## 5-atom Mo cluster on the bare α-MoO₃(010) surface, lowest-energy structure lying parallel to the surface
r²SCAN+rVV10 results
Bader net charge on the supported cluster (positive = electron-deficient): 6.41 e
net Hirshfeld spin moment of the cluster: 1.0 μB